{"formula": "monoclinic Ga2InN5Sc2", "sg": "Cm", "xc": "PBE", "density ρ [g/cm³]": 6.124, "average distance from each atom to its closest neighbor [Å]": 2.135, "unit-cell parameter a [Å]": 10.34, "unit-cell parameter b [Å]": 3.148, "c-axis length [Å]": 7.782, "lattice angle β of the conventional cell [°]": 117.5}